DFT results

Task: estimate the LDA result for orthorhombic Hf2NiC(110) [Cmcm] (16.4 Å thick film).
Answer: work function 3.7 eV

Q: What does HSE give for monoclinic Sr2ZnNAs(010) [P2_1/m] (8.0 Å thick film)?
A: The mean distance to the nearest neighbour is 2.205 Å, the distance between the film's outermost nuclei is 5.881 Å and the shortest distance between two atoms is 1.814 Å.

Q: What does GGA-PBEsol give for trigonal Ir2Co3Ag(11-20) [P3m1] (4.0 Å thick film)?
A: The net magnetic moment is 1.1 μB/atom.

Task: estimate the r²SCAN result for monoclinic MnAuO3(100) [P2_1/m] (17.8 Å thick film) (remark: not the ground state).
Answer: surface energy 1.4 J/m2

Q: What does LDA give for the (010) surface of AgCuO2 [P21/c] (8.2 Å film)?
A: The work function is 6.1 eV.

Q: What does r²SCAN give for neutral Ni on the Cu site (site 2 of 2) in tetragonal Ti2IrNiCu2Al2 [P-4m2] (32 atoms per supercell)?
A: The mean outward shift of the defect site's first shell of neighbours is -0.011 Å and the largest shift of a host atom is 0.042 Å.

Q: What does MACE-MPA-0 (machine-learned potential) give for monoclinic NbW2S3TeSe2 [Cm] (remark: doubtful: it includes the strain energy of another functional's geometry)?
A: The energy of mixing from NbW2S3Te3 and NbW2S3Se3 in the Cm structure is 2.100 meV/atom.

Q: What does r²SCAN give for hexagonal Hf4GeC2Bi(11-20) [P-6m2] (6.7 Å thick film)?
A: The surface energy is 1.8 J/m2.